DFT results

Crystal & Space group & Case & Functional & Remark & Calculated VBM–CBM gap [eV] & measured \\
\hline
Sc2InYN4 & P2/m, monoclinic & - & GW (G0W0@PBE) & - & 1.56 & - \\
RuPdZn2 & Pmm2 & +0.5% biaxial strain in the (010) plane & GGA-PBEsol & - & 0.00 & - \\
ordered In0.4Ga0.4Al0.2As & R3m, rhombohedral & ordered, space group R3m, 29% unlike pairs & GGA-PBEsol & doubtful: the gap is so narrow that the bands may be crossed or inverted & 0.04 & - \\
ordered InGa0.5Al0.5S3 & P-6m2, hexagonal & at p = 4 GPa & DFT-LDA & - & 0.40 & - \\
zinc blende ZnSe & - & biaxial ε∥ = -4.5%, (001) plane & DFT-LDA & - & 0.88 & unstrained ZnSe (cubic, F-43m): band gap = 2.67 eV (300 K) \\
AlB3N4 & Pmm2, orthorhombic & - & PBE+D3 & - & 2.31 & - \\
InGaAl2S5O & P1, triclinic & - & GGA-PBE & - & 1.36 & - \\
Li6CdO4 & P4_2/nmc, tetragonal & - & PBEsol+U & - & 2.75 & - \\